Compound  Space group  Case  Functional  Remark  Density of states within about 0.4 eV of the Fermi level [states/eV per atom]
Ra2ScPtO6  Fm-3m  S substituting for O, 1 in 24  HSE12s  doubtful: the cell isn't fully relaxed  0.371